Calculated properties

* Cs2KNbSn5 (Cmcm): DFT-PBE volumetric mass density 4.46 g/cm³, energy relative to the most stable decomposition products 60 meV atom⁻¹, atomisation energy per atom 2.99 eV/atom, Fermi-level density of states 0.66 per eV per atom
* K4Ru2TaNbO12 (P4/mmm): r2SCAN+rVV10 volumetric mass density 5.65 g/cm³, atomisation energy per atom 5.50 eV/atom, Fermi-level density of states 0.07 per eV per atom
* MoSCl (F-43m): rev-vdW-DF2 volumetric mass density 4.78 g/cm³, energy relative to the most stable decomposition products -10 meV atom⁻¹
* Ba3FeO5 (Ibam): DFT-r2SCAN volumetric mass density 5.85 g/cm³, atomisation energy per atom 5.29 eV/atom
* Cs2SiTe3 (C2/m): DFT-PBE volumetric mass density 3.89 g/cm³, energy relative to the most stable decomposition products -6 meV atom⁻¹, atomisation energy per atom 2.92 eV/atom
* magnesium scandium selenide spinel: DFT-r2SCAN volumetric mass density 4.10 g/cm³, energy relative to the most stable decomposition products -6 meV atom⁻¹, atomisation energy per atom 4.67 eV/atom
* Lu3InN4 (Pm-3m): DFT-r2SCAN volumetric mass density 10.93 g/cm³, energy relative to the most stable decomposition products 69 meV atom⁻¹, atomisation energy per atom 5.82 eV/atom
* CsAuI2Cl (C2/m): DFT-PBE volumetric mass density 4.96 g/cm³, energy relative to the most stable decomposition products -5 meV atom⁻¹, atomisation energy per atom 2.42 eV/atom